Calculated properties

* CaMg7 (P-6m2): HSE06 hybrid DFT (remark: doubtful: it includes the strain energy of another functional's geometry) formation energy from the elements 0.02 eV/atom
* SrCaF4 (I41/amd): HISS V/N 14.8 Å3/atom